Computed values

TASK on r²SCAN geometries run on InGaZnO4 (R3m) with Sb on 11.1% of the Zn sites (1.4×10²¹ cm⁻³), crystal with Ga and Zn in separate layers, periodic array of neutral dopants, at the undoped r2SCAN lattice, site symmetry m, no spin-orbit coupling (remark: not checked against measurements; another form is close in energy, and other methods may prefer it) finished: calculated average energy of the Sb s in-gap band measured from the valence-band maximum = 1.45 eV, calculated Sb s gap-state band bottom, measured from the valence-band maximum = 1.19 eV, calculated upper band edge of the Sb s-derived gap state, measured from the VBM = 1.52 eV, fractional occupation of the Sb s level in the band gap = 100 %, Sb-projected weight of the Sb s-derived gap state = 30 %